DFT results

[r2SCAN shifted to the HSE06 gap] TlNdSe2O8 in C2/m (remark: 4f levels left out): photon energy at which the direct absorption coefficient reaches 1 μm⁻¹ = 5.67 eV, calculated absorption threshold measured from the band-gap energy = 0.27 eV, photon energy at which the direct absorption coefficient reaches 10 μm⁻¹ = 5.97 eV, 589 nm absorption coefficient due to k-conserving transitions = 0.00 per μm, η_max of an ideal 0.5 μm thick solar cell (direct transitions only) = 0.0 %
[r2SCAN shifted to the HSE06 gap] V4Bi6SrO20 in P-1: photon energy at which the direct absorption coefficient reaches 1 μm⁻¹ = 4.14 eV, calculated absorption threshold measured from the band-gap energy = 0.11 eV, photon energy at which the direct absorption coefficient reaches 10 μm⁻¹ = 4.37 eV, 589 nm absorption coefficient due to k-conserving transitions = 0.00 per μm, η_max of an ideal 0.5 μm thick solar cell (direct transitions only) = 0.0 %
[r2SCAN+rVV10 shifted to the HSE06 gap] CaPS4 in P-1: photon energy at which the direct absorption coefficient reaches 1 μm⁻¹ = 3.57 eV, calculated absorption threshold measured from the band-gap energy = 0.13 eV, photon energy at which the direct absorption coefficient reaches 10 μm⁻¹ = 4.10 eV, 589 nm absorption coefficient due to k-conserving transitions = 0.00 per μm, η_max of an ideal 0.5 μm thick solar cell (direct transitions only) = 1.0 %
[r2SCAN+U shifted to the HSE06 gap] Co4Gd8Ba5O21 in I4/m: photon energy at which the direct absorption coefficient reaches 1 μm⁻¹ = 3.97 eV, calculated absorption threshold measured from the band-gap energy = 0.33 eV, photon energy at which the direct absorption coefficient reaches 10 μm⁻¹ = 5.16 eV, 589 nm absorption coefficient due to k-conserving transitions = 0.00 per μm, η_max of an ideal 0.5 μm thick solar cell (direct transitions only) = 0.1 %
[r2SCAN+rVV10 shifted to the HSE06 gap] DyGdH2I4 in P-6m2 (remark: 4f levels left out): photon energy at which the direct absorption coefficient reaches 1 μm⁻¹ = 4.16 eV, calculated absorption threshold measured from the band-gap energy = 0.49 eV, photon energy at which the direct absorption coefficient reaches 10 μm⁻¹ = 4.74 eV, 589 nm absorption coefficient due to k-conserving transitions = 0.00 per μm, η_max of an ideal 0.5 μm thick solar cell (direct transitions only) = 0.0 %
[r2SCAN shifted to the HSE06 gap] U2KCsO7 in P4/mmm: photon energy at which the direct absorption coefficient reaches 1 μm⁻¹ = 4.37 eV, calculated absorption threshold measured from the band-gap energy = 0.88 eV, photon energy at which the direct absorption coefficient reaches 10 μm⁻¹ = 4.47 eV, 589 nm absorption coefficient due to k-conserving transitions = 0.00 per μm, η_max of an ideal 0.5 μm thick solar cell (direct transitions only) = 0.0 %
[r2SCAN shifted to the HSE06 gap] ZnCd2SrF8 in P-1: photon energy at which the direct absorption coefficient reaches 1 μm⁻¹ = 6.50 eV, calculated absorption threshold measured from the band-gap energy = 0.69 eV, photon energy at which the direct absorption coefficient reaches 10 μm⁻¹ = 7.03 eV, 589 nm absorption coefficient due to k-conserving transitions = 0.00 per μm, η_max of an ideal 0.5 μm thick solar cell (direct transitions only) = 0.0 %
[r2SCAN+rVV10 shifted to the HSE06 gap] Li2HPO3·H2O in P21/c: photon energy at which the direct absorption coefficient reaches 1 μm⁻¹ = 8.24 eV, calculated absorption threshold measured from the band-gap energy = 0.32 eV, photon energy at which the direct absorption coefficient reaches 10 μm⁻¹ = 8.62 eV, 589 nm absorption coefficient due to k-conserving transitions = 0.00 per μm, η_max of an ideal 0.5 μm thick solar cell (direct transitions only) = 0.0 %
[r2SCAN shifted to the HSE06 gap] LaAuO2 in P63/mmc: photon energy at which the direct absorption coefficient reaches 1 μm⁻¹ = 3.94 eV, calculated absorption threshold measured from the band-gap energy = 0.20 eV, photon energy at which the direct absorption coefficient reaches 10 μm⁻¹ = 4.23 eV, 589 nm absorption coefficient due to k-conserving transitions = 0.00 per μm, η_max of an ideal 0.5 μm thick solar cell (direct transitions only) = 0.1 %
[r2SCAN+rVV10 shifted to the HSE06 gap] C7H7N2O8Pr in P-1 (remark: 4f levels left out): photon energy at which the direct absorption coefficient reaches 1 μm⁻¹ = 4.52 eV, calculated absorption threshold measured from the band-gap energy = 0.10 eV, photon energy at which the direct absorption coefficient reaches 10 μm⁻¹ = 5.11 eV, 589 nm absorption coefficient due to k-conserving transitions = 0.00 per μm, η_max of an ideal 0.5 μm thick solar cell (direct transitions only) = 0.0 %
[r2SCAN shifted to the HSE06 gap with spin–orbit coupling] PbCa2GeCl8 in P2/m: photon energy at which the direct absorption coefficient reaches 1 μm⁻¹ = 4.18 eV, calculated absorption threshold measured from the band-gap energy = 0.42 eV, photon energy at which the direct absorption coefficient reaches 10 μm⁻¹ = 4.54 eV, 589 nm absorption coefficient due to k-conserving transitions = 0.00 per μm, η_max of an ideal 0.5 μm thick solar cell (direct transitions only) = 0.0 %
[r2SCAN shifted to the HSE06 gap with spin–orbit coupling] Pb2CsF5 in I4/mmm: photon energy at which the direct absorption coefficient reaches 1 μm⁻¹ = 4.27 eV, calculated absorption threshold measured from the band-gap energy = 0.00 eV, photon energy at which the direct absorption coefficient reaches 10 μm⁻¹ = 4.67 eV, 589 nm absorption coefficient due to k-conserving transitions = 0.00 per μm, η_max of an ideal 0.5 μm thick solar cell (direct transitions only) = 0.0 %
[r2SCAN+rVV10 shifted to the HSE06 gap] MgFr2Se2 in Ibam: photon energy at which the direct absorption coefficient reaches 1 μm⁻¹ = 3.27 eV, calculated absorption threshold measured from the band-gap energy = 0.47 eV, photon energy at which the direct absorption coefficient reaches 10 μm⁻¹ = 4.15 eV, 589 nm absorption coefficient due to k-conserving transitions = 0.00 per μm, η_max of an ideal 0.5 μm thick solar cell (direct transitions only) = 2.1 %
[r2SCAN+rVV10 shifted to the HSE06 gap] NpPrO2I2 in P4mm (remark: 4f levels left out): photon energy at which the direct absorption coefficient reaches 1 μm⁻¹ = 3.15 eV, calculated absorption threshold measured from the band-gap energy = 0.15 eV, photon energy at which the direct absorption coefficient reaches 10 μm⁻¹ = 4.00 eV, 589 nm absorption coefficient due to k-conserving transitions = 0.00 per μm, η_max of an ideal 0.5 μm thick solar cell (direct transitions only) = 2.8 %
[r2SCAN+U shifted to the HSE06 gap] MnSb2O6 in P-31m: photon energy at which the direct absorption coefficient reaches 1 μm⁻¹ = 3.92 eV, calculated absorption threshold measured from the band-gap energy = 0.93 eV, photon energy at which the direct absorption coefficient reaches 10 μm⁻¹ = 4.75 eV, 589 nm absorption coefficient due to k-conserving transitions = 0.00 per μm, η_max of an ideal 0.5 μm thick solar cell (direct transitions only) = 1.1 %
[r2SCAN+U shifted to the HSE06 gap] CrNaF4 in P21/c: photon energy at which the direct absorption coefficient reaches 1 μm⁻¹ = 5.35 eV, calculated absorption threshold measured from the band-gap energy = 0.27 eV, photon energy at which the direct absorption coefficient reaches 10 μm⁻¹ = 7.07 eV, 589 nm absorption coefficient due to k-conserving transitions = 0.00 per μm, η_max of an ideal 0.5 μm thick solar cell (direct transitions only) = 0.0 %
[r2SCAN shifted to the HSE06 gap] RhPdLiF6 in P-31c: photon energy at which the direct absorption coefficient reaches 1 μm⁻¹ = 3.40 eV, calculated absorption threshold measured from the band-gap energy = 0.01 eV, photon energy at which the direct absorption coefficient reaches 10 μm⁻¹ = 3.41 eV, 589 nm absorption coefficient due to k-conserving transitions = 0.00 per μm, η_max of an ideal 0.5 μm thick solar cell (direct transitions only) = 1.7 %
[r2SCAN+rVV10 shifted to the HSE06 gap] C15H20N4 in C2/m: photon energy at which the direct absorption coefficient reaches 1 μm⁻¹ = 3.75 eV, calculated absorption threshold measured from the band-gap energy = 0.06 eV, photon energy at which the direct absorption coefficient reaches 10 μm⁻¹ = 6.37 eV, 589 nm absorption coefficient due to k-conserving transitions = 0.00 per μm, η_max of an ideal 0.5 μm thick solar cell (direct transitions only) = 0.4 %
[r2SCAN shifted to the HSE06 gap] Cs3U2O6(PO4) in C2/c: photon energy at which the direct absorption coefficient reaches 1 μm⁻¹ = 4.58 eV, calculated absorption threshold measured from the band-gap energy = 0.29 eV, photon energy at which the direct absorption coefficient reaches 10 μm⁻¹ = 4.79 eV, 589 nm absorption coefficient due to k-conserving transitions = 0.00 per μm, η_max of an ideal 0.5 μm thick solar cell (direct transitions only) = 0.0 %
[r2SCAN+rVV10 shifted to the HSE06 gap] LuOCl in R-3m: photon energy at which the direct absorption coefficient reaches 1 μm⁻¹ = 6.47 eV, calculated absorption threshold measured from the band-gap energy = 0.40 eV, photon energy at which the direct absorption coefficient reaches 10 μm⁻¹ = 6.87 eV, 589 nm absorption coefficient due to k-conserving transitions = 0.00 per μm, η_max of an ideal 0.5 μm thick solar cell (direct transitions only) = 0.0 %
[r2SCAN shifted to the HSE06 gap with spin–orbit coupling] TaTi4Bi7O21 in C2: photon energy at which the direct absorption coefficient reaches 1 μm⁻¹ = 4.03 eV, calculated absorption threshold measured from the band-gap energy = 0.36 eV, photon energy at which the direct absorption coefficient reaches 10 μm⁻¹ = 4.38 eV, 589 nm absorption coefficient due to k-conserving transitions = 0.00 per μm, η_max of an ideal 0.5 μm thick solar cell (direct transitions only) = 0.0 %
[r2SCAN+rVV10 shifted to the HSE06 gap] K3Tl2GaBr6 in C2/m: photon energy at which the direct absorption coefficient reaches 1 μm⁻¹ = 4.10 eV, calculated absorption threshold measured from the band-gap energy = 0.16 eV, photon energy at which the direct absorption coefficient reaches 10 μm⁻¹ = 4.72 eV, 589 nm absorption coefficient due to k-conserving transitions = 0.00 per μm, η_max of an ideal 0.5 μm thick solar cell (direct transitions only) = 0.0 %
[r2SCAN shifted to the HSE06 gap] Ag2Zr(BO3)2 in C2/m: photon energy at which the direct absorption coefficient reaches 1 μm⁻¹ = 3.88 eV, calculated absorption threshold measured from the band-gap energy = 0.92 eV, photon energy at which the direct absorption coefficient reaches 10 μm⁻¹ = 5.46 eV, 589 nm absorption coefficient due to k-conserving transitions = 0.00 per μm, η_max of an ideal 0.5 μm thick solar cell (direct transitions only) = 0.5 %
[r2SCAN+U shifted to the HSE06 gap] Co2Rb3F9 in C2: photon energy at which the direct absorption coefficient reaches 1 μm⁻¹ = 4.27 eV, calculated absorption threshold measured from the band-gap energy = 0.19 eV, photon energy at which the direct absorption coefficient reaches 10 μm⁻¹ = 4.91 eV, 589 nm absorption coefficient due to k-conserving transitions = 0.00 per μm, η_max of an ideal 0.5 μm thick solar cell (direct transitions only) = 0.0 %